First-principles data

At the GGA-PBEsol level, zinc tin antimonide (ZnSnSb2) (I-42d) (-1.2% (001) biaxial strain) shows a lattice constant a of 6.202 Å, a c of 12.77 Å, a crystallographic density D_x of 5.782 g/cm3, a mean NN distance of 2.665 Å, a minimum distance from Sb to its nearest neighbors of 2.613 Å and a longest Sb bond length in the first coordination shell of 2.819 Å. In the lab, unstrained ZnSnSb2 (chalcopyrite, I-42d) shows a = 6.273, c = 12.546 Å (298 K) and a density of 5.752 g/cm³ (X-ray). At the GGA-PBEsol level, CsCl-type HfCo shows a density of states within about 0.2 eV of the Fermi energy of 1.017 states/eV per atom, a Fermi-surface average of v_F of 3.547 10⁵ m/s, a DOS spin polarization near E_F of -9.39 % and a highest spin magnetic moment among all atomic sites of 0.771 μ_B. At the r²SCAN level, KLaHf2Se6 (P4/mmm) shows a stiffness matrix element C44 of -16.08 GPa. According to LDA, titanium dioxide (TiO2) (P42/nmc) (at the lattice parameters of HfO2) has a theoretical E_g of 1.72 eV. As measured, unstrained TiO2 (phase not stated) has a band gap of 3.2 eV (pure).